DFT results

| compound | method | length of the breaking Mo-Br bond in the transition state [Å] | d(Br–B) at the transition state for the incipient bond [Å] | magnitude of the TS imaginary frequency with the slab atoms held fixed [cm-1] | net atomic Bader charges summed over the adsorbate in the transition state [e] | zero-point energy correction to the forward activation energy [eV] |
|---|---|---|---|---|---|---|
| Langmuir–Hinshelwood step MoO2Br2* + BH2* → MoO2Br* + BH2Br* on Mo(110) | rev-vdW-DF2 | 3.62 | 2.26 | 68 | -2.92 | 0.00 |